Simulation summary

When the (100) surface of Tl2PbZrS4 (space group C2/c) is calculated with DFT (r2SCAN), the ionization potential is 4.5 eV.